compound	symmetry	method	remark	result
MgCo2V2O8	Pm	HSE06	-	sizes of the largest moments within atomic spheres (Co) 2.60 μB
Fe2CrO5	C2/c	HSE06	-	sizes of the largest moments within atomic spheres (Fe) 3.92 μB; sizes of the largest moments within atomic spheres (Cr) 1.70 μB; sizes of the largest moments within atomic spheres (O) 0.10 μB
C12H16Br2CuN2O3	P-1	HSE06	-	sizes of the largest moments within atomic spheres (Cu) 0.71 μB
Ce3Re2N6	I4/mmm	HSE06	-	sizes of the largest moments within atomic spheres (Ce) 0.90 μB
PdP3O9	Cc	HSE06	-	sizes of the largest moments within atomic spheres (Pd) 0.62 μB
Mn3CrO8	P6_3mc	HSE06	-	sizes of the largest moments within atomic spheres (Mn) 2.67 μB; sizes of the largest moments within atomic spheres (Cr) 1.76 μB
BaTm2CoO5	Pnma	HSE06	4f moments left out	sizes of the largest moments within atomic spheres (Co) 2.51 μB
NiIr2F8	C2/m	HSE06	-	sizes of the largest moments within atomic spheres (Ni) 1.77 μB; sizes of the largest moments within atomic spheres (Ir) 0.60 μB
SrCa2MnCl8	P2/m	HSE06	-	sizes of the largest moments within atomic spheres (Mn) 4.52 μB
Cu3(PO4)2·H2O	C2/c	HSE06	-	sizes of the largest moments within atomic spheres (Cu) 0.80 μB
Ni2Fe3Sn(PO4)6	R3	HSE06	-	sizes of the largest moments within atomic spheres (Fe) 4.00 μB; sizes of the largest moments within atomic spheres (Ni) 1.77 μB
CaFeZrNbO7	Cc	HSE06	-	sizes of the largest moments within atomic spheres (Fe) 4.03 μB; sizes of the largest moments within atomic spheres (O) 0.17 μB